DFT results

We ran ωB97M-V/C-PCM//B3LYP-D4 on the reaction H2O + GeH(SiH3)3 → GeH(OH)(SiH3)2 + SiH4 in aqueous solution (1 M in pure H2O, no dissociation, no explicit solvent waters) (remark: checked against only a few measurements) and found that its Gibbs free energy of reaction at 25 °C is 6.5 kJ/mol.

When the reaction RuCl4* + AlH2* → AlH2Cl* + RuCl3* on the Al-terminated RuAl(100) surface is calculated with RPBE//rev-vdW-DF2 (remark: this method puts whole depositions too far uphill; a bond is so stretched that an adsorbate may be little more than its pieces), the ΔE_rxn (species adsorbed separately) is -0.63 eV.

We ran transition-state theory on optB88-vdW//r²SCAN+rVV10 on the reaction O-H* + Ru(EtCp)2 → O-Ru(EtCp)* + EtCpH (Ru(EtCp)2 = bis(ethylcyclopentadienyl)ruthenium) at a full inhibitor layer of aniline (bound by aniline + OH* → C6H6N* + H2O; 4.2 per nm²), less one molecule per cell, on a-HfO2 with an OH site density of 6.7 sites/nm² (cell footprint 1.19 nm², gas pressure set to 10 Pa) (remark: not checked against measurements; no saddle was found; one patch of a glass that a learned potential made; the products lie above the transition state; with estimated vibrations) and found that its lg of the reactive collision probability at the surface at 250 °C is -13.1.

When the gas-phase protolysis Ir(MeCp)(cod) + HCOOH → Ir(HCOO)(cod) + MeCpH (MeCpH: 1-methylcyclopentadiene, cod: 1,5-cyclooctadiene) is calculated with ωB97M-V//ωB97X-D3(BJ), the Eckart tunneling correction factor for the highest transition state at 100 °C is 4, the Eckart tunneling correction factor for the highest transition state at 200 °C is 2.4, the Eckart tunneling correction factor for the highest transition state at 300 °C is 1.8 and the Eckart tunneling correction factor for the highest transition state at 400 °C is 1.5.

We ran LAK on r²SCAN geometries on an O atom (bonded to 1 In and 2 Ga; 2.61 Å from the defect) at an O vacancy holding one H (charge +1; as H on metal; the missing O was bonded to 2 In, 1 Ga and 1 Zn; nearest metals In at 2.0 Å, Zn at 2.1 Å, Ga at 2.2 Å, In at 2.8 Å and Zn at 3.2 Å) in non-crystalline InGaZnO4 (remark: such values missed their lab check; a learned potential made the glass) and found that its electric quadrupole coupling constant C_Q of the O-17 nucleus is 6.01 MHz.

We ran a mean-field microkinetic model on optB88-vdW//rev-vdW-DF2 (worse than guessing on published processes) on Mo thermal ALD on Mo(110) with MoI4 as the precursor and CH3CH2OH as the co-reactant (doses: 10 Pa for 2 s then 100 Pa for 10 s, with 5 s purges) (remark: this model missed its lab check; no growth of Mo, with solid MoI2 favoured; that may be false, as this functional puts deposition too far uphill) and found that its net areal density of Mo atoms added per cycle at 100 °C is 0.00 atoms/nm².

When tricarbonyl(trimethylenemethane)ruthenium adsorbed on a full inhibitor layer of trimethylamine (bound by NMe3 → C3H8N* + ½ H2; 3.2 per nm²), less one molecule per cell, on clean Ru(0001) (supercell area of 1.57 nm²) is calculated with rev-vdW-DF2//r²SCAN+rVV10 (remark: not checked against measurements; it binds more strongly between the inhibitors), the adsorption energy for molecular (undissociated) adsorption, negative if favorable is -0.66 eV.

We ran transition-state theory on HSE06-D3(BJ)//r²SCAN+rVV10 with a ωB97M-V cluster correction on the etch step (*N)2(*NH)Si(OH) + HF(g) → (*N)2(*NH)SiF + H2O(g) (HF replacing OH) on β-Si3N4(0001) surface with 6.0 NH2 groups and 6.0 NH groups per nm² (in-plane cell area of 1.50 nm²) (remark: r2SCAN+rVV10 missed its lab check on barriers) and found that its base-10 logarithm of the reaction rate in s⁻¹ per unoccupied site, starting from the gaseous reactant at 1 Torr and 250 °C is -8.1, its base-10 logarithm of the reaction rate in s⁻¹ per unoccupied site, starting from the gaseous reactant at 1 Torr and 600 °C is -3.9, its log10 of the rate constant in s⁻¹ for reaction from the adsorbed state at 25 °C is -16.6, its log10 of the rate constant in s⁻¹ for reaction from the adsorbed state at 250 °C is -4.3 and its log10 of the rate constant in s⁻¹ for reaction from the adsorbed state at 600 °C is 2.2.

We ran PBEsol on HSE06 geometries on the point defect Fe_i in zincblende SiGe (an ordered alloy, charge +1, spin 3/2, about C3v symmetry, nucleus: Fe with 4 Si at 2.45 to 2.50 Å and 6 Ge at 2.77 to 2.85 Å, part of the defect and with the most spin) (remark: transition-metal guests' couplings missed their lab check; the orbital term is left out, and may be large) and found that its A_iso(⁵⁷Fe) is -10.9 MHz and its anisotropic ⁵⁷Fe hyperfine coupling constant b (A∥ = a + 2b) is 0.68 MHz.

When substitutional defect Bi_Se in an unsupported 2H-MoSe2 sheet one monolayer thick is calculated with rev-vdW-DF2 (remark: not checked against measurements), the q = 0 formation energy w.r.t. solid Bi and solid Se is 2.17 eV.

When the reaction CF3C(O)2CHC(CF3)O* → hfac* + O* on Ir(211) (hfac: hexafluoroacetylacetonate) is calculated with r²SCAN+rVV10//rev-vdW-DF2 (remark: the same calculation in rev-vdW-DF2 missed its lab check), the reaction barrier measured from the adsorbed reactant is 0.95 eV.

When the gas-phase dissociative ionization e⁻ + MoH2Cl2 → MoHCl2 + H⁺ + 2 e⁻ is calculated with B2GP-PLYP-D3(BJ)//ωB97X-D3(BJ) (remark: not checked against measurements), the thermodynamic threshold (T = 0 K) is 16.04 eV.

We ran r²SCAN+rVV10 on the etch step (*O)2SiF2 + CHF3(g) → (*O)SiF3 + *OCHF2 (CHF3 breaking the Si-O back bond; once the site has reacted with 1 HF) on OH-functionalized amorphous SiO2 at 4.1 OH/nm² (reacting Si: initial d(Si-F) = 1.57, 1.58 Å, d(Si-O) = 1.60, 1.61 Å, 1.61 Å bond broken, 1.45 nm² supercell) (remark: one patch of a glass that a learned potential made; one site of one small amorphous model; the saddle may be that of another motion; the surface is metastable, as it has a lower form; so low a frequency is only rough) and found that its TS imaginary frequency (lower bound) is 105 1/cm.

We ran PBE0-D3(BJ) on the gas-phase reaction GeHF3 → GeF3 + H and found that its d(Ge-H) to the leaving ligand in the reactant is 1.507 Å, its Σ(Wiberg-Mayer bond orders) to the leaving ligand is 0.88, its relaxed force constant of the dissociating bond is 300 N/m, its QTAIM charge of the leaving ligand in the reactant is -0.26 e and its bond snapping energy (electronic, unrelaxed fragments) is 361 kJ/mol.

We ran LDA on rescaled PBEsol geometries on the surface step with line direction [010] on the (100) plane of metallic rhodium (Fm-3m) (one atomic layer in height, derived from (701) without reconstruction, steps separated by terraces of width 13.2 Å) (remark: such dipoles came out smaller than the few measured ones) and found that its step dipole per period along the edge (positive values lower the work function) is 0.234 D.

We ran RPBE//rev-vdW-DF2 on Si3H8 adsorbed on Si-terminated C54-TiSi2(111) precovered with 10.3 Cl per nm² (1.36 nm² cell) (remark: the same calculation in rev-vdW-DF2 missed its lab check on clean surfaces; the surface itself rearranges; the layer rearranges into a lower form than its reference; an adsorbed state may be short-lived; it may split as it lands; the layer has a lower arrangement that the search missed; may include a further rebuilding of the surface; it binds differently on the clean surface) and found that its adsorption energy difference from the bare surface (positive if weaker) is -0.24 eV.